Calculated properties

When the (102) surface plane of Hg₃BeS₄ [No. 121] (S termination above Hg₃BeS₂) is calculated with r2SCAN, the direction-averaged surface stress (tensile positive) is 0.1 N/m.
When lanthanum diffusion via vacancies in LaSi₃N₅ [No. 19] (ion charge: 3, path: the easiest) is calculated with r²SCAN on a learned potential's paths, the migration energy is 3.28 eV.